Relaxed structures from a DFT study of the reaction O-Co(C5H5)* + NH3 → O-Co(NH2)* + CpH (co-reactant's ligand exchange; following O-H* + CoCp2 → O-Co(C5H5)* + CpH; the grafted Co is bonded to one O and one OH of the surface) on α-cristobalite SiO2(101) with 4.9 single silanols per nm²

They can include metastable forms and reference structures, such as a clean host or a free molecule. Learned potentials proposed many of the starting structures, and made any amorphous part.

A slab (C5CoH23NO64Si32, net moment 1 μB), relaxed in r2SCAN+rVV10 with the first 40 atoms held:
126
Lattice="12.8567 0 0 -2.0524 12.6918 0 0 0 25" pbc="T T F"
H 7.08 2.814 6
H 3.353 5.987 6
H -0.375 9.16 6
H 8.755 12.333 6
H 1.73 0.184 6.474
H 10.859 3.357 6.474
H 7.132 6.53 6.474
H 3.405 9.703 6.474
O 5.86 1.102 7.332
O 2.133 4.275 7.332
O 11.262 7.448 7.332
O 7.535 10.621 7.332
Si 6.589 2.542 7.355
Si 2.862 5.715 7.355
Si -0.866 8.888 7.355
Si 8.264 12.061 7.355
Si 2.254 0.294 7.843
O 9.266 0.518 7.774
Si 11.383 3.467 7.843
O 5.539 3.691 7.774
Si 7.656 6.64 7.843
O 1.812 6.864 7.774
Si 3.929 9.813 7.843
O 10.942 10.037 7.774
O 0 2.816 7.898
O 9.129 5.989 7.898
O 5.402 9.162 7.898
O 1.675 12.335 7.898
Si 5.232 0.017 8.345
O 2.383 1.84 8.29
Si 1.505 3.19 8.345
O 11.512 5.013 8.29
Si 10.634 6.363 8.345
O 7.785 8.186 8.29
Si 6.907 9.536 8.345
O 4.058 11.358 8.29
O 7.806 2.577 8.414
O 4.078 5.75 8.414
O 0.351 8.923 8.414
O 9.48 12.096 8.414
Si 9.109 1.722 8.845
Si 10.776 11.237 8.847
O 10.408 2.68 8.863
Si 5.376 4.889 8.856
O 6.678 5.847 8.864
Si 1.649 8.068 8.857
O 2.958 9.014 8.864
O -0.776 12.19 8.865
O 5.289 0.634 9.831
O 1.536 3.831 9.826
O 10.664 7.009 9.822
O 6.898 10.156 9.839
O 8.952 1.145 10.344
O 10.527 10.658 10.331
O 5.187 4.301 10.351
O 1.44 7.524 10.365
O 0.108 2.147 11.237
O 9.165 5.367 11.212
O 1.776 11.642 11.224
Si 4.601 0.363 11.264
Si 0.888 3.567 11.273
Si 9.98 6.765 11.255
O 5.481 8.522 11.337
Si 6.262 9.942 11.305
O 3.581 1.584 11.552
O -0.136 4.768 11.623
O 8.974 7.978 11.598
O 5.269 11.164 11.664
Si 11.079 10.838 11.841
Si 9.444 1.398 11.863
Si 5.651 4.49 11.893
Si 1.905 7.728 11.905
O -0.318 10.188 11.972
O 7.138 3.908 12.135
O 3.371 7.086 12.124
O 10.898 0.768 12.152
O 9.558 2.969 12.214
O -1.648 12.4 12.236
O 5.739 6.058 12.269
O 5.745 0.405 12.416
Si 12.459 1.099 12.372
O 2.046 3.563 12.402
Si 8.68 4.316 12.352
O 11.133 6.748 12.392
Si 4.915 7.438 12.407
O 2.032 9.27 12.354
O 7.448 9.975 12.408
Si 1.182 10.67 12.404
Si 3.356 2.663 12.737
O 8.374 0.656 12.815
O 4.622 3.671 12.84
Si -0.391 5.901 12.751
O 0.86 6.917 12.847
Si 8.759 9.095 12.751
O 10.042 10.076 12.833
Si 5.066 12.334 12.769
O -0.139 1.754 13.844
O 8.91 4.996 13.818
O 1.289 11.435 13.791
O 5.055 8.035 13.917
H 3.245 0.914 14.128
H 0.784 1.736 14.138
O 3.018 1.861 14.114
H 9.818 4.961 14.149
O -0.738 5.191 14.179
H 5.955 8.179 14.233
O 8.425 8.377 14.174
H -0.362 4.318 14.336
H 8.76 7.485 14.314
O 4.922 11.72 14.277
H -1.174 8.759 14.467
H 3.047 9.191 14.675
H 5.749 11.66 14.762
H -1.667 11.351 15.008
H 3.434 10.695 15.109
C -0.813 9.304 15.325
Co 0.957 10.414 15.348
N 2.844 9.904 15.373
C -1.069 10.684 15.61
C 0.067 8.821 16.313
H 3.181 9.543 16.258
H 0.49 7.828 16.352
C -0.394 11.032 16.816
C 0.336 9.896 17.237
H -0.393 12.003 17.287
H 0.977 9.838 18.104

A slab (C5CoH23NO64Si32, net moment 1 μB), relaxed in r2SCAN+rVV10 with the first 40 atoms held:
126
Lattice="12.8567 0 0 -2.0524 12.6918 0 0 0 25" pbc="T T F"
H 7.08 2.814 6
H 3.353 5.987 6
H -0.375 9.16 6
H 8.755 12.333 6
H 1.73 0.184 6.474
H 10.859 3.357 6.474
H 7.132 6.53 6.474
H 3.405 9.703 6.474
O 5.86 1.102 7.332
O 2.133 4.275 7.332
O 11.262 7.448 7.332
O 7.535 10.621 7.332
Si 6.589 2.542 7.355
Si 2.862 5.715 7.355
Si -0.866 8.888 7.355
Si 8.264 12.061 7.355
Si 2.254 0.294 7.843
O 9.266 0.518 7.774
Si 11.383 3.467 7.843
O 5.539 3.691 7.774
Si 7.656 6.64 7.843
O 1.812 6.864 7.774
Si 3.929 9.813 7.843
O 10.942 10.037 7.774
O 0 2.816 7.898
O 9.129 5.989 7.898
O 5.402 9.162 7.898
O 1.675 12.335 7.898
Si 5.232 0.017 8.345
O 2.383 1.84 8.29
Si 1.505 3.19 8.345
O 11.512 5.013 8.29
Si 10.634 6.363 8.345
O 7.785 8.186 8.29
Si 6.907 9.536 8.345
O 4.058 11.358 8.29
O 7.806 2.577 8.414
O 4.078 5.75 8.414
O 0.351 8.923 8.414
O 9.48 12.096 8.414
Si 10.773 11.238 8.848
Si 9.105 1.719 8.852
O 10.407 2.675 8.864
Si 5.376 4.891 8.86
O 6.681 5.845 8.865
Si 1.65 8.07 8.862
O 2.96 9.014 8.862
O -0.776 12.188 8.866
O 5.315 0.652 9.818
O 1.531 3.81 9.836
O 10.659 6.995 9.828
O 6.925 10.167 9.828
O 10.501 10.665 10.331
O 8.918 1.147 10.351
O 5.178 4.336 10.368
O 1.453 7.558 10.385
O 1.774 11.639 11.14
Si 4.605 0.36 11.232
O 0.046 2.155 11.246
O 9.191 5.327 11.233
Si 0.87 3.551 11.281
Si 9.984 6.74 11.264
O 5.517 8.468 11.258
Si 6.272 9.904 11.273
O 3.577 1.579 11.502
O -0.114 4.783 11.63
O 8.968 7.945 11.607
O 5.235 11.09 11.623
Si 11.043 10.849 11.843
Si 9.376 1.354 11.89
Si 5.623 4.505 11.918
Si 1.899 7.782 11.932
O -0.342 10.22 11.952
O 10.844 0.741 12.154
O 7.114 3.936 12.157
O 3.372 7.17 12.174
O -1.693 12.409 12.247
O 9.487 2.918 12.277
O 5.738 0.379 12.392
Si 12.396 1.1 12.375
O 2.023 3.504 12.418
Si 8.664 4.301 12.38
O 5.69 6.06 12.353
O 11.14 6.747 12.397
Si 4.928 7.481 12.41
O 1.99 9.326 12.389
O 7.441 9.945 12.392
Si 1.154 10.726 12.351
Si 3.352 2.622 12.718
O 8.316 0.571 12.824
O 4.598 3.652 12.843
Si -0.379 5.912 12.761
Si 8.752 9.072 12.752
O 10.035 10.055 12.839
Si 5.021 12.233 12.752
O 0.858 6.946 12.859
O 1.236 11.62 13.67
O -0.218 1.761 13.849
O 8.901 5 13.837
H 3.122 0.76 13.882
O 5.157 8.21 13.856
O 3.092 1.732 14.063
H 0.688 1.692 14.18
H 9.809 4.961 14.168
O -0.72 5.193 14.184
H 6.067 8.207 14.182
O 8.41 8.353 14.174
H 4.819 10.557 14.204
O 4.829 11.523 14.211
H -0.357 4.313 14.33
H 8.741 7.458 14.307
H -0.559 8.962 14.269
C -0.195 9.336 15.215
Co 1.08 10.945 15.418
H 3.273 12.093 15.367
H 1.678 8.153 15.531
H 4.181 0.531 15.677
H -1.738 10.869 15.75
C 0.986 8.902 15.885
N 2.434 12.282 15.922
C -0.828 10.347 16.007
H 2.7 12.289 16.899
C 1.122 9.694 17.047
C -0.013 10.582 17.133
H 1.937 9.644 17.755
H -0.194 11.305 17.914

A slab (C5CoH23NO64Si32, net moment 1 μB), relaxed in r2SCAN+rVV10 with the first 40 atoms held:
126
Lattice="12.8567 0 0 -2.0524 12.6918 0 0 0 25" pbc="T T F"
H 7.08 2.814 6
H 3.353 5.987 6
H -0.375 9.16 6
H 8.755 12.333 6
H 1.73 0.184 6.474
H 10.859 3.357 6.474
H 7.132 6.53 6.474
H 3.405 9.703 6.474
O 5.86 1.102 7.332
O 2.133 4.275 7.332
O 11.262 7.448 7.332
O 7.535 10.621 7.332
Si 6.589 2.542 7.355
Si 2.862 5.715 7.355
Si -0.866 8.888 7.355
Si 8.264 12.061 7.355
Si 2.254 0.294 7.843
O 9.266 0.518 7.774
Si 11.383 3.467 7.843
O 5.539 3.691 7.774
Si 7.656 6.64 7.843
O 1.812 6.864 7.774
Si 3.929 9.813 7.843
O 10.942 10.037 7.774
O 0 2.816 7.898
O 9.129 5.989 7.898
O 5.402 9.162 7.898
O 1.675 12.335 7.898
Si 5.232 0.017 8.345
O 2.383 1.84 8.29
Si 1.505 3.19 8.345
O 11.512 5.013 8.29
Si 10.634 6.363 8.345
O 7.785 8.186 8.29
Si 6.907 9.536 8.345
O 4.058 11.358 8.29
O 7.806 2.577 8.414
O 4.078 5.75 8.414
O 0.351 8.923 8.414
O 9.48 12.096 8.414
Si 9.105 1.718 8.858
O 10.408 2.674 8.864
Si 5.377 4.89 8.853
O 6.679 5.848 8.864
Si 1.649 8.066 8.852
O 2.955 9.016 8.865
Si 10.783 11.239 8.853
O -0.776 12.198 8.863
O 5.243 0.686 9.8
O 1.534 3.836 9.824
O 10.661 7.004 9.824
O 6.896 10.173 9.831
O 5.189 4.308 10.349
O 1.435 7.495 10.349
O 8.927 1.157 10.367
O 10.615 10.667 10.355
Si 4.591 0.451 11.248
O 0.08 2.176 11.238
O 9.184 5.362 11.24
Si 0.863 3.594 11.265
Si 9.982 6.771 11.263
O 5.468 8.561 11.33
Si 6.258 9.978 11.3
O 1.803 11.707 11.286
O 3.544 1.645 11.555
O -0.159 4.801 11.596
O 8.977 7.989 11.591
O 5.263 11.199 11.652
Si 9.405 1.378 11.903
Si 5.654 4.524 11.886
Si 1.919 7.71 11.878
Si -1.742 10.878 11.883
O 7.129 3.927 12.146
O 3.383 7.061 12.097
O -0.266 10.293 12.138
O 10.878 0.773 12.155
O 5.768 6.096 12.24
O 5.794 0.575 12.314
O 9.518 2.949 12.266
O 2.074 9.261 12.274
O -1.659 12.446 12.268
Si 12.428 1.136 12.379
O 2.009 3.612 12.409
Si 8.672 4.319 12.378
O 11.139 6.78 12.398
Si 4.917 7.458 12.382
O 7.457 9.994 12.388
Si 1.289 10.681 12.453
Si 3.334 2.735 12.733
Si -0.39 5.92 12.744
Si 8.766 9.114 12.741
O 4.599 3.74 12.835
O 0.869 6.93 12.84
O 10.059 10.087 12.83
Si 5.005 12.359 12.765
O 8.372 0.602 12.877
O -0.181 1.819 13.844
O 8.892 5.014 13.839
O 5.031 8.048 13.899
O 1.633 11.331 13.873
H 0.74 1.808 14.142
O 3.005 1.959 14.131
H 3.341 1.055 14.217
H 9.795 4.972 14.183
O -0.718 5.194 14.167
H 5.916 8.291 14.199
O 8.439 8.392 14.163
H 3.603 11.654 14.212
O 4.579 11.718 14.197
H -0.388 4.296 14.285
H 8.719 7.477 14.27
H -1.085 8.829 14.451
H 3.382 9.264 14.681
H -1.361 11.461 14.945
C -0.705 9.351 15.315
Co 1.158 10.302 15.402
N 2.989 9.596 15.563
C -0.846 10.751 15.576
H 3.655 10.288 15.898
H 3.036 8.81 16.202
C 0.086 8.806 16.344
H 0.41 7.777 16.412
C -0.191 11.055 16.806
C 0.415 9.865 17.268
H -0.122 12.028 17.266
H 1.015 9.762 18.16

A slab (C5CoH23NO64Si32, net moment 1 μB), relaxed in r2SCAN+rVV10 with the first 40 atoms held:
126
Lattice="12.8567 0 0 -2.0524 12.6918 0 0 0 25" pbc="T T F"
H 7.08 2.814 6
H 3.353 5.987 6
H -0.375 9.16 6
H 8.755 12.333 6
H 1.73 0.184 6.474
H 10.859 3.357 6.474
H 7.132 6.53 6.474
H 3.405 9.703 6.474
O 5.86 1.102 7.332
O 2.133 4.275 7.332
O 11.262 7.448 7.332
O 7.535 10.621 7.332
Si 6.589 2.542 7.355
Si 2.862 5.715 7.355
Si -0.866 8.888 7.355
Si 8.264 12.061 7.355
Si 2.254 0.294 7.843
O 9.266 0.518 7.774
Si 11.383 3.467 7.843
O 5.539 3.691 7.774
Si 7.656 6.64 7.843
O 1.812 6.864 7.774
Si 3.929 9.813 7.843
O 10.942 10.037 7.774
O 0 2.816 7.898
O 9.129 5.989 7.898
O 5.402 9.162 7.898
O 1.675 12.335 7.898
Si 5.232 0.017 8.345
O 2.383 1.84 8.29
Si 1.505 3.19 8.345
O 11.512 5.013 8.29
Si 10.634 6.363 8.345
O 7.785 8.186 8.29
Si 6.907 9.536 8.345
O 4.058 11.358 8.29
O 7.806 2.577 8.414
O 4.078 5.75 8.414
O 0.351 8.923 8.414
O 9.48 12.096 8.414
Si 10.773 11.238 8.848
Si 9.105 1.719 8.852
O 10.407 2.675 8.864
Si 5.376 4.891 8.859
O 6.681 5.845 8.865
Si 1.65 8.07 8.862
O 2.959 9.014 8.862
O -0.776 12.188 8.866
O 5.314 0.652 9.819
O 1.532 3.81 9.836
O 10.66 6.995 9.828
O 6.925 10.168 9.828
O 10.499 10.667 10.332
O 8.918 1.148 10.352
O 5.178 4.335 10.368
O 1.454 7.558 10.386
O 1.773 11.639 11.14
Si 4.604 0.36 11.232
O 0.045 2.154 11.242
O 9.188 5.328 11.231
Si 0.869 3.55 11.279
Si 9.983 6.74 11.263
O 5.512 8.471 11.256
Si 6.27 9.905 11.272
O 3.577 1.58 11.502
O -0.116 4.783 11.626
O 8.968 7.946 11.605
O 5.234 11.092 11.621
Si 11.039 10.85 11.845
Si 9.375 1.356 11.891
Si 5.621 4.505 11.918
Si 1.896 7.782 11.934
O -0.346 10.222 11.953
O 10.842 0.744 12.156
O 7.111 3.937 12.16
O 3.37 7.173 12.179
O 9.485 2.921 12.278
O -1.697 12.41 12.251
O 5.736 0.379 12.393
Si 12.394 1.103 12.375
O 2.02 3.504 12.417
Si 8.661 4.304 12.38
O 5.687 6.061 12.351
O 11.138 6.745 12.398
Si 4.927 7.484 12.41
O 1.984 9.326 12.392
O 7.438 9.944 12.391
Si 1.15 10.728 12.351
Si 3.35 2.622 12.718
O 8.314 0.573 12.824
O 4.594 3.654 12.843
Si -0.381 5.908 12.76
Si 8.749 9.071 12.751
O 10.031 10.055 12.84
Si 5.02 12.233 12.752
O 0.855 6.944 12.859
O 1.232 11.623 13.669
O -0.218 1.772 13.846
O 8.899 5.006 13.836
H 3.117 0.761 13.881
O 5.163 8.212 13.856
O 3.088 1.732 14.062
H 0.688 1.704 14.176
H 9.808 4.971 14.165
O -0.718 5.182 14.18
H 6.075 8.207 14.178
O 8.404 8.349 14.171
H 4.83 10.556 14.203
O 4.829 11.522 14.209
H -0.379 4.289 14.306
H 8.731 7.451 14.299
H -0.581 8.981 14.271
C -0.208 9.348 15.216
Co 1.079 10.947 15.418
H 3.276 12.087 15.373
H 1.661 8.153 15.512
H 4.184 0.531 15.66
H -1.739 10.886 15.771
C 0.976 8.904 15.875
N 2.433 12.285 15.919
C -0.83 10.358 16.018
H 2.69 12.302 16.898
C 1.125 9.689 17.041
C -0.004 10.584 17.138
H 1.944 9.63 17.743
H -0.174 11.306 17.922

A slab (CoH17NO64Si32, net moment 1 μB), relaxed in r2SCAN+rVV10 with the first 40 atoms held:
115
Lattice="12.8567 0 0 -2.0524 12.6918 0 0 0 25" pbc="T T F"
H 7.08 2.814 6
H 3.353 5.987 6
H -0.375 9.16 6
H 8.755 12.333 6
H 1.73 0.184 6.474
H 10.859 3.357 6.474
H 7.132 6.53 6.474
H 3.405 9.703 6.474
O 5.86 1.102 7.332
O 2.133 4.275 7.332
O 11.262 7.448 7.332
O 7.535 10.621 7.332
Si 6.589 2.542 7.355
Si 2.862 5.715 7.355
Si -0.866 8.888 7.355
Si 8.264 12.061 7.355
Si 2.254 0.294 7.843
O 9.266 0.518 7.774
Si 11.383 3.467 7.843
O 5.539 3.691 7.774
Si 7.656 6.64 7.843
O 1.812 6.864 7.774
Si 3.929 9.813 7.843
O 10.942 10.037 7.774
O 0 2.816 7.898
O 9.129 5.989 7.898
O 5.402 9.162 7.898
O 1.675 12.335 7.898
Si 5.232 0.017 8.345
O 2.383 1.84 8.29
Si 1.505 3.19 8.345
O 11.512 5.013 8.29
Si 10.634 6.363 8.345
O 7.785 8.186 8.29
Si 6.907 9.536 8.345
O 4.058 11.358 8.29
O 7.806 2.577 8.414
O 4.078 5.75 8.414
O 0.351 8.923 8.414
O 9.48 12.096 8.414
Si 9.107 1.721 8.848
O 10.407 2.677 8.864
Si 5.377 4.89 8.855
O 6.678 5.848 8.864
Si 1.65 8.066 8.856
O 2.956 9.017 8.863
Si 10.78 11.238 8.854
O -0.776 12.195 8.863
O 5.27 0.662 9.817
O 1.531 3.832 9.825
O 10.652 7.008 9.822
O 6.898 10.167 9.834
O 8.928 1.147 10.349
O 5.188 4.304 10.349
O 1.452 7.505 10.358
O 10.579 10.668 10.352
Si 4.56 0.406 11.237
O 0.062 2.183 11.238
O 9.151 5.38 11.23
O 1.733 11.683 11.198
Si 0.859 3.594 11.267
Si 9.966 6.779 11.258
O 5.459 8.533 11.309
Si 6.248 9.946 11.291
O 3.546 1.625 11.539
O -0.15 4.81 11.597
O 8.968 8.004 11.589
O 5.243 11.166 11.645
Si 9.411 1.395 11.874
Si 5.643 4.51 11.891
Si 1.909 7.728 11.899
Si 11.075 10.878 11.883
O 3.374 7.096 12.148
O -0.317 10.264 12.112
O 10.867 0.772 12.156
O 9.522 2.964 12.226
O 7.122 3.919 12.152
O 5.744 6.079 12.255
O 2.038 9.286 12.286
O -1.669 12.448 12.25
O 5.723 0.455 12.37
Si 12.421 1.137 12.379
O 2.011 3.591 12.405
Si 8.665 4.326 12.368
O 11.119 6.774 12.392
Si 4.919 7.458 12.405
O 7.422 9.985 12.405
Si 1.222 10.694 12.403
Si 3.329 2.703 12.73
Si -0.404 5.927 12.745
Si 8.745 9.116 12.747
Si 5.016 12.348 12.722
O 8.344 0.632 12.828
O 4.596 3.707 12.832
O 0.85 6.94 12.841
O 10.015 10.109 12.84
O -0.197 1.814 13.844
O 8.905 4.996 13.835
O 1.516 11.418 13.797
O 5.116 8.076 13.899
H 3.276 0.971 14.146
O 3.011 1.903 14.112
H 0.711 1.761 14.176
H 9.817 4.963 14.159
O -0.756 5.194 14.157
H 6.03 8.156 14.202
O 8.391 8.388 14.161
O 4.701 11.72 14.217
H -0.366 4.329 14.319
H 8.77 7.518 14.325
H 5.414 11.318 14.725
Co 2.899 10.732 14.842
H 3.912 8.788 15.985
N 3.545 9.712 16.186
H 3.415 9.809 17.184

A slab (CoH17NO64Si32, net moment 3 μB), relaxed in r2SCAN+rVV10 with the first 40 atoms held:
115
Lattice="12.8567 0 0 -2.0524 12.6918 0 0 0 25" pbc="T T F"
H 7.08 2.814 6
H 3.353 5.987 6
H -0.375 9.16 6
H 8.755 12.333 6
H 1.73 0.184 6.474
H 10.859 3.357 6.474
H 7.132 6.53 6.474
H 3.405 9.703 6.474
O 5.86 1.102 7.332
O 2.133 4.275 7.332
O 11.262 7.448 7.332
O 7.535 10.621 7.332
Si 6.589 2.542 7.355
Si 2.862 5.715 7.355
Si -0.866 8.888 7.355
Si 8.264 12.061 7.355
Si 2.254 0.294 7.843
O 9.266 0.518 7.774
Si 11.383 3.467 7.843
O 5.539 3.691 7.774
Si 7.656 6.64 7.843
O 1.812 6.864 7.774
Si 3.929 9.813 7.843
O 10.942 10.037 7.774
O 0 2.816 7.898
O 9.129 5.989 7.898
O 5.402 9.162 7.898
O 1.675 12.335 7.898
Si 5.232 0.017 8.345
O 2.383 1.84 8.29
Si 1.505 3.19 8.345
O 11.512 5.013 8.29
Si 10.634 6.363 8.345
O 7.785 8.186 8.29
Si 6.907 9.536 8.345
O 4.058 11.358 8.29
O 7.806 2.577 8.414
O 4.078 5.75 8.414
O 0.351 8.923 8.414
O 9.48 12.096 8.414
Si 9.107 1.721 8.849
O 10.407 2.676 8.864
Si 5.377 4.89 8.855
O 6.678 5.848 8.864
Si 1.65 8.067 8.857
O 2.956 9.018 8.863
Si 10.779 11.237 8.854
O -0.776 12.194 8.863
O 5.27 0.659 9.819
O 1.529 3.832 9.825
O 10.652 7.008 9.822
O 6.904 10.168 9.833
O 8.928 1.147 10.35
O 5.188 4.303 10.349
O 10.57 10.667 10.349
O 1.458 7.514 10.364
Si 4.56 0.405 11.239
O 0.061 2.185 11.243
O 9.153 5.377 11.231
O 1.728 11.685 11.204
Si 0.859 3.595 11.269
Si 9.966 6.778 11.258
O 5.459 8.532 11.3
Si 6.249 9.944 11.286
O 3.549 1.627 11.541
O -0.149 4.813 11.6
O 8.965 8.001 11.588
O 5.244 11.166 11.63
Si 9.411 1.392 11.875
Si 5.642 4.511 11.892
Si 1.912 7.736 11.906
Si 11.067 10.876 11.879
O -0.326 10.255 12.098
O 10.867 0.77 12.156
O 9.519 2.96 12.23
O 7.122 3.92 12.152
O 3.377 7.108 12.161
O -1.67 12.445 12.247
O 5.743 6.08 12.253
O 2.037 9.295 12.299
O 5.722 0.445 12.374
Si 12.421 1.135 12.38
O 2.013 3.594 12.404
Si 8.665 4.324 12.37
O 11.119 6.776 12.392
Si 4.926 7.463 12.406
O 7.418 9.983 12.404
Si 1.206 10.695 12.404
Si 3.329 2.705 12.731
Si -0.403 5.932 12.746
Si 8.74 9.113 12.747
Si 5.019 12.339 12.717
O 8.344 0.625 12.828
O 4.597 3.709 12.833
O 0.85 6.946 12.842
O 10.01 10.108 12.84
O -0.198 1.806 13.847
O 8.904 4.997 13.835
O 1.468 11.422 13.804
O 5.143 8.088 13.893
H 3.253 0.965 14.134
O 3.01 1.904 14.112
H 0.71 1.757 14.179
H 9.814 4.962 14.162
O -0.758 5.203 14.16
H 6.061 8.155 14.19
O 8.385 8.385 14.16
O 4.699 11.692 14.202
H -0.353 4.348 14.336
H 8.766 7.516 14.326
H 5.394 11.299 14.74
Co 2.867 10.796 14.862
H 4.035 8.903 15.938
N 3.579 9.777 16.175
H 3.287 9.746 17.142

A slab (CoH17NO64Si32, net moment 1 μB), relaxed in r2SCAN+rVV10 with the first 40 atoms held:
115
Lattice="12.8567 0 0 -2.0524 12.6918 0 0 0 25" pbc="T T F"
H 7.08 2.814 6
H 3.353 5.987 6
H -0.375 9.16 6
H 8.755 12.333 6
H 1.73 0.184 6.474
H 10.859 3.357 6.474
H 7.132 6.53 6.474
H 3.405 9.703 6.474
O 5.86 1.102 7.332
O 2.133 4.275 7.332
O 11.262 7.448 7.332
O 7.535 10.621 7.332
Si 6.589 2.542 7.355
Si 2.862 5.715 7.355
Si -0.866 8.888 7.355
Si 8.264 12.061 7.355
Si 2.254 0.294 7.843
O 9.266 0.518 7.774
Si 11.383 3.467 7.843
O 5.539 3.691 7.774
Si 7.656 6.64 7.843
O 1.812 6.864 7.774
Si 3.929 9.813 7.843
O 10.942 10.037 7.774
O 0 2.816 7.898
O 9.129 5.989 7.898
O 5.402 9.162 7.898
O 1.675 12.335 7.898
Si 5.232 0.017 8.345
O 2.383 1.84 8.29
Si 1.505 3.19 8.345
O 11.512 5.013 8.29
Si 10.634 6.363 8.345
O 7.785 8.186 8.29
Si 6.907 9.536 8.345
O 4.058 11.358 8.29
O 7.806 2.577 8.414
O 4.078 5.75 8.414
O 0.351 8.923 8.414
O 9.48 12.096 8.414
Si 9.112 1.727 8.835
O 10.409 2.681 8.863
Si 5.375 4.894 8.864
O 6.681 5.843 8.862
Si 1.643 8.063 8.854
O 2.953 9.013 8.865
Si 10.774 11.237 8.85
O -0.774 12.188 8.863
O 1.54 3.827 9.823
O 10.647 7.016 9.819
O 6.963 10.121 9.848
O 5.317 0.579 9.872
O 8.943 1.151 10.331
O 1.379 7.486 10.336
O 10.511 10.687 10.34
O 5.171 4.353 10.375
O 1.695 11.585 11.143
O 0.068 2.146 11.2
O 9.13 5.401 11.217
Si 4.567 0.27 11.266
Si 0.872 3.552 11.26
Si 9.974 6.783 11.262
O 5.463 8.474 11.271
Si 6.305 9.848 11.289
O 3.63 1.527 11.616
O -0.147 4.747 11.615
O 8.992 8.009 11.622
O 5.349 11.131 11.591
Si 9.423 1.446 11.842
Si 5.62 4.54 11.927
Si 1.865 7.673 11.87
Si 11.02 10.882 11.864
O 3.34 7.05 12.015
O -0.398 10.192 12.014
O 7.106 3.938 12.137
O 10.855 0.787 12.159
O 9.529 3.007 12.194
O -1.667 12.445 12.246
O 1.954 9.226 12.289
Si 12.42 1.132 12.365
O 2.036 3.507 12.38
Si 8.645 4.355 12.359
O 5.69 6.088 12.377
O 11.136 6.73 12.38
Si 4.846 7.476 12.419
Si 1.12 10.62 12.353
O 5.662 0.117 12.528
O 7.404 9.875 12.472
Si 5.149 12.264 12.696
O 8.292 0.728 12.762
Si 3.355 2.649 12.757
O 4.604 3.671 12.848
Si -0.41 5.867 12.756
O 0.855 6.866 12.847
Si 8.783 9.085 12.821
O 9.972 10.172 12.857
O 1.289 11.41 13.74
O -0.204 1.838 13.816
O 8.842 5.008 13.831
O 4.974 8.194 13.847
H 3.121 0.906 14.137
Co 3.085 11.339 14.136
H 0.692 1.782 14.175
O 3.034 1.873 14.152
O -0.768 5.141 14.167
H 9.749 5.097 14.154
O 5.054 11.608 14.227
H -0.464 4.234 14.29
O 8.718 8.395 14.275
H 4.216 8.725 14.273
H 8.26 7.554 14.366
H 5.551 10.793 14.391
N 3.171 9.768 15.083
H 2.257 9.341 15.206
H 3.58 9.862 16.011

A slab (CoH17NO64Si32, net moment 1 μB), relaxed in r2SCAN+rVV10 with the first 40 atoms held:
115
Lattice="12.8567 0 0 -2.0524 12.6918 0 0 0 25" pbc="T T F"
H 7.08 2.814 6
H 3.353 5.987 6
H -0.375 9.16 6
H 8.755 12.333 6
H 1.73 0.184 6.474
H 10.859 3.357 6.474
H 7.132 6.53 6.474
H 3.405 9.703 6.474
O 5.86 1.102 7.332
O 2.133 4.275 7.332
O 11.262 7.448 7.332
O 7.535 10.621 7.332
Si 6.589 2.542 7.355
Si 2.862 5.715 7.355
Si -0.866 8.888 7.355
Si 8.264 12.061 7.355
Si 2.254 0.294 7.843
O 9.266 0.518 7.774
Si 11.383 3.467 7.843
O 5.539 3.691 7.774
Si 7.656 6.64 7.843
O 1.812 6.864 7.774
Si 3.929 9.813 7.843
O 10.942 10.037 7.774
O 0 2.816 7.898
O 9.129 5.989 7.898
O 5.402 9.162 7.898
O 1.675 12.335 7.898
Si 5.232 0.017 8.345
O 2.383 1.84 8.29
Si 1.505 3.19 8.345
O 11.512 5.013 8.29
Si 10.634 6.363 8.345
O 7.785 8.186 8.29
Si 6.907 9.536 8.345
O 4.058 11.358 8.29
O 7.806 2.577 8.414
O 4.078 5.75 8.414
O 0.351 8.923 8.414
O 9.48 12.096 8.414
Si 9.107 1.721 8.846
Si 10.778 11.239 8.849
O 10.408 2.676 8.865
Si 5.375 4.893 8.861
O 6.682 5.843 8.863
Si 1.647 8.064 8.853
O 2.953 9.017 8.865
O -0.774 12.192 8.863
O 5.287 0.626 9.843
O 1.543 3.836 9.82
O 10.634 6.999 9.829
O 6.956 10.152 9.834
O 8.925 1.141 10.344
O 1.416 7.493 10.346
O 10.555 10.678 10.344
O 5.169 4.346 10.369
O 0.087 2.157 11.207
O 5.51 8.449 11.231
O 1.746 11.638 11.211
Si 4.593 0.348 11.268
Si 0.874 3.573 11.258
O 9.185 5.356 11.275
Si 9.983 6.766 11.286
Si 6.295 9.858 11.269
O 3.6 1.57 11.607
O -0.146 4.77 11.606
O 8.985 7.983 11.646
O 5.271 11.083 11.584
Si 9.421 1.372 11.866
Si 5.639 4.529 11.913
Si 1.91 7.681 11.876
Si 11.063 10.88 11.867
O 10.885 0.756 12.123
O 7.114 3.905 12.115
O 3.383 7.058 12.055
O -0.34 10.219 12.051
O -1.636 12.445 12.246
O 9.502 2.93 12.251
O 2.021 9.238 12.289
O 5.746 0.316 12.433
Si 12.437 1.127 12.356
O 2.033 3.558 12.386
Si 8.651 4.301 12.389
O 5.736 6.078 12.355
O 11.163 6.758 12.39
Si 4.909 7.472 12.399
O 7.418 9.911 12.429
Si 1.188 10.629 12.372
Si 5.085 12.237 12.681
O 8.367 0.563 12.805
Si 3.348 2.69 12.752
O 4.608 3.696 12.85
Si -0.384 5.888 12.757
O 0.886 6.886 12.847
Si 8.782 9.105 12.805
O 10.011 10.148 12.842
O -0.204 1.829 13.813
O 5.109 8.231 13.801
O 1.404 11.357 13.795
O 8.801 4.933 13.875
H 3.204 0.98 14.181
H 0.697 1.793 14.162
O 3.01 1.927 14.154
H 9.693 5.105 14.198
O -0.711 5.158 14.173
H 5.406 10.644 14.228
O 4.885 11.463 14.163
H -0.444 4.237 14.266
O 8.679 8.461 14.281
H 8.012 7.783 14.424
H 4.344 8.565 14.4
Co 2.983 11.021 14.62
N 3.341 9.358 15.394
H 2.487 8.834 15.571
H 3.818 9.418 16.292
